[PBE+D3(BJ)] Mo2S5Se3W2 (Pm): lattice parameter a = 5.533 Å, b-axis lattice constant = 3.200 Å, unit-cell parameter c = 12.44 Å, theoretical density = 7.216 g/cm³, average nearest-neighbor distance = 2.432 Å, cell angle beta (conventional cell) = 90.49 °